HISS run on substitutional N at the O site in amorphous InGaZnO4, at an O site originally bonded to Ga at 1.89 Å, Zn at 2.02 Å, In at 2.18 Å (remark: a learned potential made the glass; not checked against measurements, and a related check on crystals missed; one site in one model) finished: energy change on filling the oxygen vacancy from ½N2 (charge 0 before and -1 after, Fermi level at the conduction band edge, negative if favourable) = -1.22 eV, energy change on filling the oxygen vacancy from ½N2 (charge +2 before and -1 after, Fermi level at the conduction band edge, negative if favourable) = -1.64 eV